First-principles data

Within transition-state theory on optB88-vdW//r2SCAN+rVV10 (no better than guessing on published processes), the initial uptake of (tert-butyl)phosphine with no inhibitor on bare Si(100), with buckled dimers (p(2×2)) versus dried amorphous SiO2, with strained, exposed Si and 1.4 free OH per nm² (precursor partial pressure 10 Pa) (remark: r2SCAN+rVV10 missed its lab check on sticking probabilities; first steps on ideal surfaces, not a film's selectivity; one patch of a glass that a learned potential made; the limits are for a further step that takes 1 s or no time; the slab has a lower form; this approach missed its lab check on selectivity; uptake on bare Si may be too low) is found to have a lower-bound Δlog₁₀(uptake rate) at 400 °C (bare Si minus dried SiO2) of -0.6, a lower-bound Δlog₁₀(uptake rate) at 500 °C (bare Si minus dried SiO2) of -1.4, a lower-bound Δlog₁₀(uptake rate) at 600 °C (bare Si minus dried SiO2) of -1.2, an upper limit of log10 uptake-rate selectivity for bare Si over dried SiO2 at 400 °C of 7.6, an upper limit of log10 uptake-rate selectivity for bare Si over dried SiO2 at 500 °C of 8.8 and an upper limit of log10 uptake-rate selectivity for bare Si over dried SiO2 at 600 °C of 9.7.